HISS predicts that V_O in amorphous Ga-Zn-O (Ga:Zn = 5:1 at. ratio) (mean over samples) (remark: a learned potential made the glass; not checked against measurements) has a percolation barrier for migration, referenced to the deepest site, charge +2 of 1.75 eV. HSE06 (relaxed in HSE06) gives interstitial H in amorphous In-Zn oxide (In:Zn = 1:5) (150-atom sample no. 1) (remark: a learned potential made the glass; the activation energy is too high, to judge by measurements) a percolation barrier for migration, referenced to the deepest site, charge +1 of 1.33 eV. HSE06 gives an O vacancy in amorphous In-Ga-Zn oxide (In:Ga:Zn = 3:1:1) (168-atom sample no. 3) (remark: a learned potential made the glass; not checked against measurements; the highest saddle's energy is only estimated) a percolation barrier for migration, referenced to the deepest site, charge +2 of 1.50 eV. HISS predicts that H interstitial in amorphous Ga2O3 (180-atom sample no. 7) (remark: a learned potential made the glass; the activation energy is too high, to judge by measurements) has a percolation barrier for migration, referenced to the deepest site, charge +1 of 1.52 eV. DD-PBE0 predicts that H interstitial in amorphous Ga-Zn-O (Ga:Zn = 1:1) (162-atom sample no. 3) (remark: a learned potential made the glass; the activation energy is too high, to judge by measurements; the highest saddle's energy is only estimated) has a percolation barrier for migration, referenced to the deepest site, charge +1 of 1.47 eV. HSE06 gives H interstitial in amorphous In-Ga-O (In:Ga = 2:1) (180-atom sample no. 8) (remark: a learned potential made the glass; the activation energy is too high, to judge by measurements) a percolation barrier for migration, referenced to the deepest site, charge +1 of 1.46 eV. HSE06 predicts that an O vacancy in amorphous In-Zn oxide (In:Zn = 1:1) (162-atom sample no. 1) (remark: a learned potential made the glass; not checked against measurements; corrected for the glass's own relaxation) has a percolation barrier for migration, referenced to the deepest site, charge +2 of 1.19 eV. r2SCAN gives H interstitial in amorphous In-Ga-Zn-O (In:Ga:Zn = 2:1:3) (162-atom sample no. 1) (remark: a learned potential made the glass; the activation energy is too high, to judge by measurements) a percolation barrier for migration, referenced to the deepest site, charge +1 of 1.50 eV.